Simulation summary

We ran hybrid DFT (HSE06) on a Si atom (bonded to 1 H at 1.59 Å and 3 Si at 2.34 to 2.35 Å; bonded to the added H; 6.2 Å into the Si from the interface) at interstitial H (charge +1; 7.6 Å into the Si from the interface) in a stack of SiO$_2$ on (110) silicon (remark: one small model of the interface) and found that its IAO atomic charge of silicon in the electronic ground state is 0.22 e.

When a Si atom (bonded to 4 C at 1.81 to 1.92 Å; bonded to the added C; 3.0 Å into the 4H-SiC from the interface at the Si face (0001) of 4H-SiC) at interstitial C (charge -1; spin moment 1 μB; 3.1 Å into the 4H-SiC from the interface at the Si face (0001) of 4H-SiC) in a stack of SiO2 on the polar faces of 4H-SiC is calculated with hybrid DFT (HSE06) (remark: one small model of the interface), the IAO atomic charge of silicon in the electronic ground state is 1.09 e.